Computed values

r²SCAN+rVV10 predicts that C15H15BrO3 (P21) has a nearest-neighbour bond length d(C–H) of 1.08 angstrom, a nearest-neighbour bond length d(C–O) of 1.21 angstrom, a shortest C–C bond length of 1.33 angstrom and a nearest-neighbour bond length d(C–Br) of 1.90 angstrom.

DFT-HSE06 gives Ti<sub>2</sub>V(PO<sub>4</sub>)<sub>3</sub> (#167) a calculated minimum direct energy gap of 0.41 eV.

DFT-HSE06 predicts that K<sub>2</sub>Ca<sub>3</sub>Si<sub>3</sub>O<sub>10</sub> (#15) has a calculated minimum direct energy gap of 6.71 eV and a calculated energy gap including spin-orbit interaction of 6.69 eV.

DFT-r2SCAN predicts that Sr<sub>2</sub>Ir<sub>3</sub>PdSn<sub>4</sub> (#115) has a real part of the dielectric function at 633 nm of -6.4 and an ε″(633 nm) of 12.